Crystal & System & Method & Remark & Result \\
\hline
unsupported 6-cation-layer ZrO2 (-111) slab cleaved from the monoclinic P21/c phase & bare, 1 La_Zr + 1 F_O per 44 Å² cell, dopants in the second cation layer & LDA on r2SCAN+rVV10 geometries & not checked against measurements & solution energy (taking up hexagonal La2O3 and HF and giving off monoclinic ZrO2 and H2O) -0.256 eV per La; change on doping in the vacuum-level step (face near the dopants minus far face) 0.46 eV \\
T-phase (P42/nmc) HfO2 (101) film with 6 layers of metal ions and vacuum on both sides & indexed on a 3.6 × 3.6 × 5.2 Å cell, with 2 H2O taken up on each face, doped with 1 La for Hf and 1 interstitial H per 45 Å² cell, dopants in the middle layers & r2SCAN+rVV10 & not checked against measurements & solution energy (taking up hexagonal La2O3 and H2O and giving off monoclinic HfO2) 0.001 eV per La \\
a free-standing (111) film of 6 cation layers cut from cubic (fluorite, Fm-3m) CeO2 & 1×2 cell, bare, doped with 2 La for Ce and 1 O vacancy per 102 Å² cell, dopants in the middle layers & PBEsol on r2SCAN+rVV10 geometries & not checked against measurements & solution energy (taking up hexagonal La2O3 and giving off fluorite CeO2) 0.187 eV per La; magnitude of the change on doping in the vacuum-level step 0.11 eV \\